[DFT-r2SCAN] Al2GaAs2Sb (I-4m2), +2.25% [100] uniaxial strain: lowest optical phonon at the zone centre (negative if imaginary) = 69.15 cm⁻¹, mean lattice thermal conductivity at 300 K = 34.25 W/(m K), lattice thermal conductivity across the c axis at 300 K = 37.89 W/(m K), mean lattice thermal conductivity at 300 K with a single isotope of each element = 34.97 W/(m K)